Mn migration along the hcp Ru (11-24)[1-100] symmetric tilt GB; RPBE (remark: the same calculation in r2SCAN missed its lab check); migration energy of the substitutional manganese–ruthenium vacancy complex along [1-100]: 1.65 eV; migration energy of the substitutional manganese–ruthenium vacancy complex along [22-4-3]: 1.58 eV; Mn interstitial(cy) migration barrier along [1-100]: 2.15 eV; Mn interstitial(cy) migration barrier along [22-4-3]: 1.76 eV
hydroxylated HfO2(-111) (monoclinic) with 2.3 terminal OH, 2.3 bridging OH and 2.3 H2O per square nanometre, reaction O-H* + Ta(NMe2)5 → O-Ta(NMe2)4* + HNMe2 (first ligand exchange), surface cell area 1.31 nm²; r²SCAN+rVV10 (remark: this method missed its lab check on barriers); E_a (relative to the adsorbed state): 0.13 eV; transition-state energy relative to the separated reactants: -0.83 eV; reverse activation energy from the adsorbed products: 0.49 eV
reaction TaI* → Ta* + I* on Al-terminated Al3Ta(110) precovered with 17.2 Al per nm², 1.4 nm² surface supercell; rev-vdW-DF2 (remark: this method missed its lab check on clean surfaces' barriers; the surface itself rearranges; an adsorbed state may be short-lived; the barrier may be far too high, as the path may not begin at the reactant's lowest pose; only an estimate, as no saddle converged; the top lies below the separated reactants or products); activation barrier relative to the adsorbed reactant: 0.54 eV; reverse reaction barrier with respect to separately adsorbed products: -0.22 eV
amorphous indium gallium zinc oxide with an atomic ratio of In:Ga:Zn = 4:1:1, O atom (neighbours In at 2.03 Å (which has 4 O), Zn at 2.07 Å (5 O), In at 2.08 Å (5 O); 2.81 Å from the defect) at an O vacancy (charge 0; the missing O was bonded to 4 In; nearest metals In at 2.0 Å, In at 2.1 Å, In at 2.5 Å, In at 2.7 Å and Ga at 3.4 Å); DFT-r2SCAN (remark: not checked against measurements; a learned potential made the glass; with the core hole its sign may differ); initial-state contribution to the O 1s binding energy shift from the average over O atoms in the defect-free film: 0.26 eV; initial-state oxygen 1s core-electron binding energy minus that of the same atom without the defect: 0.63 eV
Σ3 (110) twist grain boundary in fcc Au; DFT-r2SCAN (remark: not checked against measurements); separation energy per unit area with respect to the crystal's relaxed free surfaces: 1.91 J/m2; W_sep (perfect crystal, cleaved on the boundary planes): 2.20 J/m2
Si(001) with an overlayer of Si4O5N2, O atom (bonded to 2 Si at 1.61 to 1.63 Å with an angle of 158°; 2.5 Å from the defect's centre; 0.6 Å into the amorphous Si4O5N2 from the interface) at a regular Si-Si bond with added F (charge +1; 0.9 Å into the Si from the interface) in a stack; r²SCAN ΔSCF on HSE06 geometries (remark: atoms' shifts narrowly missed their lab check; one small model of the interface); O 1s BE shift (reference: mean peak position inside the amorphous Si4O5N2, defect absent): -0.08 eV
diamond cubic Si (space group Fd-3m), Se on Si's site next to a vacancy of Si, in its lowest form at each charge; DD-r²SCAN; lowest principal value of the defect elastic dipole, q = -1, Fermi energy at the valence-band maximum (expansion positive): -16.2 eV; intermediate principal component of the defect elastic dipole in charge state -1, Fermi energy at the valence-band maximum, positive for a defect that expands the host: -5.4 eV; most positive principal value of the elastic dipole tensor for charge state -1, Fermi level pinned at the VBM (positive for an expansive defect): -4.0 eV
glassy Ga2O3, Ga atom (bonded to 5 O; 3.84 Å from the defect) at interstitial H (charge -1; as H on metal; nearest metals Ga at 1.6 Å, Ga at 2.5 Å, Ga at 3.0 Å, Ga at 3.2 Å and Ga at 3.3 Å); DFT-r2SCAN (remark: such values missed their lab check; a learned potential made the glass; usually not the lowest form at this charge; includes a lasting rearrangement of the glass); C_Q (e²qQ/h) of ⁷¹Ga: -9.4 MHz; electric field gradient asymmetry parameter: 0.74
indium-doped wurtzite GaN (8.33% of cation sites), film orientation (0001), biaxial strain -1%, one Ga44In4N48 SQS, switching path: uniform, via layered hexagonal; r²SCAN+rVV10; mean displacement of the anion sublattice relative to the cation sublattice: 1.318 angstrom; effective anion charge averaged over the switching path: -2.94 e
c-BN, Fe_{B} center, total magnetization (μB): 5 for q = 0, 4 for q = -1; DFT-r2SCAN (remark: this method missed its lab check); (0/−1) CTL above the VBM: 2.85 eV; (0/−1) CTL below the CBM: 2.15 eV
Si2H6* → 2 SiH3* on F-precovered Ir(211) (12.8 F/nm²), 1.09 nm² surface supercell; rev-vdW-DF2 (remark: not checked against measurements; the layer rearranges into a higher form than its reference, and a lower one may exist; a pose with a barely broken bond is lower; an adsorbed state may be short-lived; it may split as it lands); reaction energy for separately adsorbed reactants and products: -1.42 eV
baddeleyite (ZrO2), Se_{O} center, charge +3, spin 1/2, on the O site with 3 Zr at a mean 2.09 Å, about C1 symmetry, nucleus: Zr with 7 O at 2.03 to 2.30 Å and 1 Se at 3.54 Å, 3.54 Å from the atom with the most spin; DFT-HSE06 (remark: this charge is never the stable one; the isotropic part lacks core polarization); Zr-91 spin-dipolar hyperfine constant A_dip (A∥ = A_iso + 2A_dip): -1.39 MHz
*AlCl → *Al + *Cl on the mixed Al/Ru-terminated RuAl(110) surface; harmonic transition-state theory on optB88-vdW//rev-vdW-DF2 (remark: the same calculation in rev-vdW-DF2 missed its lab check on barriers); 200 °C forward rate constant, log10(k/s⁻¹): 5.5; 300 °C forward rate constant, log10(k/s⁻¹): 6.7; 400 °C forward rate constant, log10(k/s⁻¹): 7.5; log10(k_rev/s⁻¹) at 300 °C, per site at unit coverages: 10.6; base-10 logarithm of the reactive sticking coefficient at 300 °C: 0.0
wurtzite Al0.67Sc0.33N with Zn on 2.08% of the cation sites and Si on 2.08% of the cation sites, stress-free, one quasi-random Al30Sc16SiZnN48 cell, lowest unconstrained path found for polarization reversal in 48 formula units; r²SCAN+rVV10 (remark: not checked against measurements); switching barrier E_b: 61.6 meV per formula unit
α-cristobalite SiO2(101) slab bearing 4.9 single silanols (≡Si-OH) per square nanometer of surface, band of the Hf-N stretch of N bonded to two C and Hf (mixed with the rock of CH3 bonded to N; symmetric N-C stretch of CH3 bonded to N; the higher in wavenumber of 2 such; one mode per cell) at the reacting site before the step O-Hf(C5H5)(NMe2)2* → O-HfH(C5H5)(NMe2)* + MeN=CH2 (earlier: HfCp(NMe2)3 binds at O-H and loses NMe2 as HNMe2), 1.6 nm² supercell; rev-vdW-DF2; avg. bond length (stretching bonds): 2.021 angstrom
I substituting for one Si atom in the top layer of Si/Ti-terminated Ti5Si3(0001), I displaced from the lattice site after relaxation; BEEF-vdW on rescaled rev-vdW-DF2 geometries (remark: the same calculation in rev-vdW-DF2 missed its lab check on pure metals; reference state: run without spin, though it may be magnetic); solute segregation energy (zero at the corresponding site 5.1 Å deep, negative where this site is more stable): -3.69 eV
the gas-phase protolysis MoF6 + HBr → MoBrF5 + HF; ωB97M-V//ωB97X-D3(BJ) (remark: this method missed its lab check on activation energies; part of the path wasn't followed, so the barrier may be higher); activation enthalpy at 298 K relative to the separated reactants on the singlet surface: 94.6 kJ mol⁻¹
the gas-phase ligand exchange TaH3Cl2 + BH3 → TaH4Cl + BH2Cl; collision-limit rate theory on CCSD(T)//ωB97X-D3(BJ) (remark: not checked against measurements; no saddle was found, and the real rate may be far lower; the pair may be trapped as a complex); decadic logarithm of an upper limit on the reaction rate constant in cm³ per molecule per second at 100 °C in the high-pressure limit: -25.1; decadic logarithm of an upper limit on the reaction rate constant in cm³ per molecule per second at 200 °C in the high-pressure limit: -21.5; decadic logarithm of an upper limit on the reaction rate constant in cm³ per molecule per second at 300 °C in the high-pressure limit: -19.1; decadic logarithm of an upper limit on the reaction rate constant in cm³ per molecule per second at 400 °C in the high-pressure limit: -17.5
bare Al(111) slab, Pt atom (in C3H9Pt; bonded to 3 C, and to 4 Al of the surface) of reacted Pt(MeCp)Me3 (split into C3H9Pt (on Al) and C6H7 (on Al)), adsorption density 0.91 nm⁻²; r²SCAN+rVV10 (remark: other products may be lower); smallest bond length d(Pt–C): 2.13 angstrom; longest Pt–C bond length: 2.20 angstrom; d_min(Pt_ads–Al_surf): 2.52 angstrom; length of the longest bond from platinum to surface aluminum: 2.62 angstrom; z − z(top heavy atom of the adsorbate-free surface): 2.0 angstrom
unsupported 16-cation-layer (011) slab cleaved from ferroelectric o-Hf0.5Zr0.5O2 (Pca21), adsorbate-free, polar along c, Hf and Zr ordered in alternate layers; r²SCAN+rVV10 (remark: not checked against measurements; includes the effect of the field from its faces' net charge; it may have no barrier to the lower form; only metastable); excess normal force per unit width per face along the 5.25 Å cell edge (positive in tension): -3.09 N/m; surface excess stress per side of the slab, at right angles to the 5.25 Å cell axis (negative if compressive): 0.86 N/m; magnitude of the excess shear stress per face along the 5.25 Å cell edge: 0.06 N/m
CuYP2Se6 (monolayer, CuInP2S6-type), uniform polarization reversal at fixed lattice, starting with the dipole pointing up, s is the path length over all atoms; r²SCAN+rVV10 (remark: not checked against measurements); mobile-cation height above the midplane at s = 0.23 Å: 0.98 angstrom; mobile-cation height above the midplane at s = 0.48 Å: 0.79 angstrom; mobile-cation height above the midplane at s = 0.69 Å: 0.66 angstrom; mobile-cation height above the midplane at s = 1.04 Å: 0.43 angstrom; mobile-cation height above the midplane at s = 1.5 Å: 0.17 angstrom; mobile-cation height above the midplane at s = 1.8 Å: 0.00 angstrom
indium zinc oxide (amorphous, 1 In per 2 Zn), Zn atom (bonded to 3 O; to 4 O without the defect; 1.62 Å from the defect) at an O vacancy (charge 0; the missing O was bonded to 1 In and 2 Zn; nearest metals Zn at 1.6 Å, Zn at 1.6 Å, In at 1.9 Å, Zn at 3.3 Å and Zn at 3.4 Å); DFT-r2SCAN (remark: such values missed their lab check; a learned potential made the glass); ⁶⁷Zn quadrupolar coupling constant C_Q: 29.8 MHz; electric field gradient asymmetry parameter: 0.01
interstitial Zn near the interface of amorphous SiO2 on amorphous InGaZnO4 (model 2), 0.7 Å into the amorphous SiO2 from interface 1, bonded to 4 O at charge +2, bonded to 4 O at charge 0; HISS (remark: one site in one model; shallow levels aren't counted; includes a wider rearrangement of the stack); q(E_F = E_VBM), a-InGaZnO4: 2 e; thermodynamically stable charge state for E_F at the a-InGaZnO4 CBM: 0.00 e
hexagonal TaN (space group P-6m2, No. 187), P bound to the Ta vacancy, P in 2-fold N coordination; DFT-r2SCAN; Bader charge on P: 0.45 e; V_Bader(P): 12.7 Å^3
α-Al2O3(0001) (hydroxylated, bridging OH: 15.3 nm⁻²), band of the O-H stretch of OH bonded to Mo (one mode per cell) at the reacting site after the step O-MoCl4* + H2O → O-MoCl3(OH)* + HCl (earlier: MoCl5 binds at O-H and loses Cl as HCl), 1.4 nm² supercell; DFT-PBEsol (remark: the product may have lower forms); avg. bond length (stretching bonds): 0.981 angstrom
hexagonal Ti3SiC2 (space group P6_3/mmc, No. 194), Ta diffusion via vacancies, starting from an Ta_Si–V_Si pair, whose minimum-energy arrangement puts Ta on the Ti sublattice; DFT-r2SCAN (remark: not checked against measurements; the host rearranges differently round the pair and the lone vacancy); solute–vacancy binding enthalpy at 0 K (positive when the pair is bound): -0.02 eV
cubic InP (space group F-43m, No. 216), arsenic on the indium sublattice at the In-core 30° Shockley partial dislocation, Burgers vector 1/6⟨112⟩, line along ⟨110⟩, glide plane (111), core structure: glide set, with its core atoms paired along the line, one defect per 16.7 Å of line; DFT-r2SCAN (remark: this method missed its lab check in Si; includes the potential of a charged line, which depends on the cell); defect–dislocation binding energy at E_F = E_V + 0.56 eV, positive for attraction: 1.75 eV; defect–dislocation binding energy at E_F = E_V + 1.01 eV, positive for attraction: 1.11 eV
reaction Al(CH2CHCH2)(N(CH3)2)* → Al(N(CH3)2)* + CH2CHCH2* on Al-terminated Ni2Al3(10-11); rev-vdW-DF2 (remark: the barrier may be too low, as DFT didn't follow the whole path); transition-state Al–C bond length for the bond being broken: 2.98 angstrom; modulus of the imaginary harmonic frequency of the transition structure on a rigid slab: 16 1/cm; net Bader charge of the adsorbate at the transition state: -1.14 e; E_ZPE(TS) − E_ZPE(IS): 0.01 eV
cubic TiN (space group Fm-3m, No. 225), Os diffusion via vacancies, Ti-site substitutional–vacancy pair, vacancy also on the Ti site; DFT-r2SCAN; QTAIM charge of Os in the ground-state configuration: 1.08 e; μ(Os) in the lowest-energy state: 0 μB; relaxation volume Ω_rel of the lowest-energy state: -2.2 Å^3; nearest osmium-nitrogen separation in the lowest-energy state: 2.12 angstrom
gallium zinc oxide (amorphous, 1 Ga per 1 Zn), O atom (bonded to 1 Ga and 2 Zn; 2.93 Å from the defect) at an O vacancy holding two H (charge +2; as one H on metal and a hydroxyl; the missing O was bonded to 1 Ga and 2 Zn; nearest metals Ga at 1.7 Å, Zn at 2.1 Å, Zn at 2.1 Å, Zn at 2.9 Å and Zn at 3.8 Å); DFT-r2SCAN (remark: not checked against measurements; a learned potential made the glass; without the cell's charged background, about 0.2 eV higher per unit of positive charge; with the core hole its sign may differ); initial-state contribution to the O 1s binding energy shift from the average over O atoms in the defect-free film: -0.14 eV; initial-state oxygen 1s core-electron binding energy minus that of the same atom without the defect: 0.18 eV
AlN (space group F-43m), in tension along [100], other stresses relaxed; DFT-r2SCAN (remark: past the first instability in r2SCAN); transverse strain perpendicular to the loading direction and to [010] at 37.5% tensile strain: -4.1 %; transverse strain perpendicular to the loading direction and to [010] at 40% tensile strain: -3.9 %; transverse strain perpendicular to the loading direction and to [010] at 42.5% tensile strain: -3.8 %; transverse strain perpendicular to the loading direction and to [010] at 45% tensile strain: -3.6 %; transverse strain perpendicular to the loading direction and to [010] at 47.5% tensile strain: -3.4 %; transverse strain perpendicular to the loading direction and to [010] at 50% tensile strain: -3.3 %
rutile GeO2 (space group P42/mnm), Ag on Ge's site, net spin 1 μB at charge 0 and 2 μB at charge -1; HISS (remark: from an extrapolated curve; such barriers missed their lab check, and real ones can be far lower); classical hole capture barrier at charge -1 from the configuration coordinate diagram: 0.17 eV